Calculated properties

| formula | space group | case | method | remark | substitution energy [eV] |
|---|---|---|---|---|---|
| Zn6TiMg | P4/mmm | magnesium-site cadmium (CdMg), substituted fraction x = 1/4 | DFT-HSE06 | doubtful: it relaxed to a cell whose proportions differ from the given one's by over 8% | 0.33 |
| LiNbO3-type ZnSnO3 | R3c | Nb substituting for Zn, 1 in 8 | r²SCAN+rVV10 | - | 0.87 |
| MnRb2Cl4 | I4/mmm | chlorine-site oxygen (OCl) (next to 1 Mn), substituted fraction x = 1/16 | r²SCAN+rVV10 | doubtful: it includes the strain energy of another functional's geometry | 1.61 |
| Cu2Mg2Ba3Sb4 | P-3m1 | antimony-site phosphorus (PSb) (4-fold site), substituted fraction x = 1/16 | DFT-HSE06 | doubtful: it includes the strain energy of another functional's geometry | -0.18 |
| 6R-TaS2 | - | sulfur-site bismuth (BiS) (site 4 of 4), substituted fraction x = 1/16 | rVV10 | - | 2.30 |
| VMo2CrN4 | P-6m2 | W substituting for Mo, 1 in 8 | DFT-HSE06 | doubtful: the cell isn't fully relaxed | 0.44 |
| AlFe2Mn | I4/mmm | aluminum-site zinc (ZnAl), substituted fraction x = 1/8 | DFT-r2SCAN | doubtful: it includes the strain energy of another functional's geometry | 2.96 |
| Ga5P3Se3 | Pm | selenium-site sulfur (SSe) (2-fold site), substituted fraction x = 1/9 | DFT-PBEsol | - | -0.22 |